## TiW2Re in Immm, (112) facet
DFT (r2SCAN) results
surface energy: 3.24 J/m2

## W3Mn20C6 in R-3m
DFT (r2SCAN) results
remark: the magnetic order is undecided
net moment: 0.00 μB/atom

## Sr3Ga2As4 in C2/c, (001) facet
r2SCAN+rVV10 results
surface energy: 0.72 J/m2

## Ti4C3O in R-3m
DFT (r2SCAN) results
bulk modulus: 242 GPa